Simulation summary

* Ga2HfS4 (P3m1), temperature: 300: r2SCAN+rVV10 lattice contribution to the c-axis thermal conductivity at 300 K from Boltzmann transport theory at the r2SCAN level 0.97 W/mK